Calculated properties

crystal & symmetry & functional & result \\
\hline
Ca(BF$_4$)$_2$ & R$\bar{3}$ & r2SCAN+rVV10 & electron mass (in the ab plane) 4.6 m_e; electron mass (along c) 2.9 m_e \\
Rb3TlCr2O8 & P-3m1 & r2SCAN meta-GGA & electron mass (in the ab plane) 4.3 m_e; electron mass (along c) 6.8 m_e \\
Tl$_2$HgZnCl$_6$ & C2/m & r2SCAN+rVV10 & electron mass (along b) 0.59 m_e; electron mass (at 8° from the normal to the ab plane) 0.64 m_e; electron mass (at 8° from a) 1.0 m_e \\
CoH$_4$C$_6$O$_3$ & P$\bar{1}$ & r2SCAN+rVV10 & electron mass (at 2° from a) 5.2 m_e; electron mass (at 2° from the normal to the ac plane) 12 m_e \\